DFT results

Q: What does rev-vdW-DF2 give for the (100) surface plane of tetragonal Nb6WRh (space group I4/mmm) (film thickness 6.8 Å)?
A: The density of states within about 0.2 eV of the Fermi level is 1.106 states/eV per atom.